Simulation summary

CaCdSiS4 [Ama2, orthorhombic] by r²SCAN+rVV10 => net moment 0.00 μB/atom
Ni2WTe2 [Pnma, orthorhombic] by r2SCAN meta-GGA => net moment 0.00 μB/atom
Ag2HgSiTe4 [I-42m] by r²SCANh => net moment 0.00 μB/atom
MgAl [P-6m2, hexagonal] by r2SCAN meta-GGA => net moment 0.00 μB/atom